Calculated properties

With DFT (PBEsol), we obtain for tetragonal CrGa$_{3}$Ru$_{4}$ (I4/mmm, no. 139) (remark: the magnetic order is undecided) a total magnetic moment per atom of 0.1 μ_B/atom.